Computed values

monoclinic Cd2 Mg1 O1 S3 Zn1 (space group Pm) | MACE-MPA-0 (machine-learned potential) | Voigt–Reuss–Hill shear modulus: 16.78 GPa | aggregate Young's modulus Y (VRH): 45.10 GPa | largest normal-mode wavenumber at the simulation cell's Brillouin-zone center: 444.1 cm-1 | enthalpy of mixing ΔH$_{mix}$ from the Amm2 end members MgCd$_2$ZnO$_4$ and MgCd$_2$ZnS$_4$: 39.86 meV per atom | Poisson's ratio (Voigt–Reuss–Hill average): 0.344 | polycrystalline longitudinal sound velocity: 4.183 km/s